First-principles data

When a Rh substitutional on Mg in rock salt MgO (charge +2, spin 1/2, about D4h symmetry) is calculated with r2SCAN on HSE06 geometries, the N↑ − N↓ summed over all Mg atoms is 0.01 electrons, the N↑ − N↓ summed over all O atoms is 0.33 electrons and the N↑ − N↓ summed over all Rh atoms is 0.66 electrons.